When C40 CrSi2 (uniaxial [0001] strain of +0.5%) is calculated with vdW-DF-C09, the calculated E_g^dir is 0.561 eV. In the lab, unstrained CrSi2 (P6222) shows a smallest direct gap of 0.67 eV (optical absorption).

When Ni2In in Pnma (uniaxial [001] strain of +1%) is calculated with AM05, the density of states within about 0.4 eV of the Fermi energy is 0.819 states/eV per atom.

When ordered Fe3Ga0.5In0.5 in P4/mmm is calculated with SevenNet-0 (machine-learned potential), the minimum optical phonon frequency ω_min at the Γ point (imaginary modes negative) is 33.17 1/cm.

We ran DFT-PBEsol on ordered In0.8Ga0.2Sb in I-4 (applied [001]–[100] shear of +2.25%) and found that its average nearest-neighbor distance ⟨d_NN⟩ is 2.736 angstrom, its minimum first-shell coordination distance d_min of In is 2.808 angstrom and its maximum first-shell In–neighbour separation r_max is 2.834 angstrom.

When ordered AlP0.5As0.5 in R-3m is calculated with DFT-PBEsol, the minimum optical phonon frequency ω_min at the Γ point (imaginary modes negative) is 45.30 1/cm.

When MnFe3Ni12 in P4/mmm (on the lattice of MnPd3Ni12) is calculated with DFT-PBEsol, the compression modulus is 161 GPa.

When MgLuCu2 in Fm-3m is calculated with r2SCAN+D4, the density of states within about 0.2 eV of the Fermi energy is 0.615 states/eV per atom and the ⟨v_F⟩ is 5.804 10⁵ m/s.

When TaV2Ni6Cd3 in Cmmm is calculated with r2SCAN+rVV10, the volume per atom is 13 Å^3/atom.

When Ca3Al3Si2NbO14 in P321 is calculated with WC (remark: doubtful), the electron effective mass m* is 2.57 mₑ.

We ran DFT (LDA) on Ta4AlSn in I422 and found that its density of states within about 0.2 eV of the Fermi energy is 0.726 states/eV per atom.

When BiOF in R-3m (applied [1-100]–[0001] shear of +1.5%) is calculated with PBEsol+D3, the direction-averaged hole mass m_h (harmonic mean) is 1.524 mₑ, the E_strain is 0.440 meV atom⁻¹ and the shearing stress (τ) is 0.626 GPa.

When MoWN4 in P-6m2 (+1% biaxial strain in the (11-20) plane) is calculated with DFT-r2SCAN, the volume per atom is 10 Å^3/atom.

When Ti4Mn3Ru in Pmmm (-1.6% (001) biaxial strain) is calculated with MVS (remark: doubtful), the net magnetization is 0.3 μB per atom.

When 9R-ZnS in R3m is calculated with DFT-r2SCAN, the a-axis length is 3.808 angstrom, the c is 28.07 angstrom, the crystallographic density D_x is 4.132 g/cm3 and the average nearest-neighbor distance ⟨d_NN⟩ is 2.333 angstrom. Measurements on it find a = 3.82, c = 28.08 Å (9R) and a density of 4.13 g/cm³ (matraite (3R), calculated from cell for pure ZnS, X-ray).

When MoSi2-type U2Mo is calculated with HSE03, the volume per atom is 18 Å^3/atom.

We ran MACE-MPA-0 (machine-learned potential) on AgCu2LaBi2 in P-3m1 and found that its minimum optical phonon frequency ω_min at the Γ point (imaginary modes negative) is 39.67 1/cm.

When NbNi2 in I4/mmm is calculated with DFT-PBEsol, the density of states within about 0.2 eV of the Fermi energy is 0.574 states/eV per atom, the ⟨v_F⟩ is 3.478 10⁵ m/s, the G_VRH is 68.95 GPa, the Hill Young's modulus E_H is 187.4 GPa, the elastic stiffness constant C11 is 265.7 GPa and the elastic stiffness constant C12 is 229.6 GPa.

We ran DFT-r2SCAN on BaCa2NP in P4/mmm and found that its a-axis length is 4.806 angstrom, its crystallographic density D_x is 3.535 g/cm3, its average nearest-neighbor distance ⟨d_NN⟩ is 2.655 angstrom, its minimum first-shell coordination distance d_min of Ca is 2.403 angstrom and its maximum first-shell Ca–neighbour separation r_max is 2.403 angstrom.

When Cd2Al2Te4Se in P-3m1 is calculated with r2SCAN+D3(BJ), the electron effective mass m* is 0.32 mₑ.

We ran HSE12 on Ti5Ni6Al in Immm and found that its volume per atom is 13 Å^3/atom.

We ran MACE-MPA-0 (machine-learned potential) on TiVO4 in I4_1md (+2% uniaxial deformation along [100], cell otherwise fixed) and found that its E_strain is 3.770 meV atom⁻¹ and its applied uniaxial stress (σ > 0 for tension) is 5.008 GPa.

We ran DFT-PBEsol on UPt in Cmcm (+3.6% biaxial strain in the (001) plane, other dimensions held) (remark: doubtful: a label or description may not fit the structure that was computed; without LO-TO splitting) and found that its highest Γ-point phonon frequency is 124 1/cm.

When Ti3Nb4N7 in R-3m (at 3 GPa) is calculated with DFT-r2SCAN, the a-axis length is 3.037 angstrom, the c is 53.25 angstrom, the crystallographic density D_x is 7.183 g/cm3, the average nearest-neighbor distance ⟨d_NN⟩ is 2.155 angstrom, the minimum first-shell coordination distance d_min of Ti is 2.113 angstrom and the maximum first-shell Ti–neighbour separation r_max is 2.131 angstrom.

We ran PET-OMat-S (machine-learned potential) on Cr2TaNbC4 in R3m (R3m order with 30% unlike pairs) and found that its volume per atom is 10 Å^3/atom.